First-principles data

When TlLa2ScO6 (space group P2_1/c) is calculated with r²SCAN, the CBM effective mass is 0.99 m_0.
When 2-manganese tetraphosphide is calculated with r²SCAN, the CBM effective mass is 1.20 m_0.
We ran r²SCAN on K4NaCu3F12 (space group Im-3m) and found that its CBM effective mass is 0.47 m_0.
We ran r2SCAN+rVV10 on Cs4NpO5 (space group I4/m) and found that its CBM effective mass is 0.94 m_0.
We ran r2SCAN+rVV10 on CsVSeS2 (space group P-1) and found that its CBM effective mass is 5.10 m_0.
When Hg5Re2O10 (space group P2_1/c) is calculated with r2SCAN+rVV10, the CBM effective mass is 0.40 m_0.
We ran r2SCAN+U on Mg3VO4 (space group Cmmm) and found that its CBM effective mass is 0.38 m_0.
When ordered AgSn0.5Ge0.5S2 (space group Pmn2_1) is calculated with r²SCAN, the CBM effective mass is 0.76 m_0.
When FrY(SeO4)2 (space group P-3) is calculated with r²SCAN, the CBM effective mass is 0.61 m_0.
We ran r²SCAN on NaP2 (space group C2/m) and found that its CBM effective mass is 0.42 m_0.
We ran r2SCAN+rVV10 on BaLaCuS3 (space group Cmcm) and found that its CBM effective mass is 0.65 m_0.
When Ba2Zn(BO3)2 (space group R-3m) is calculated with r²SCAN, the CBM effective mass is 0.47 m_0.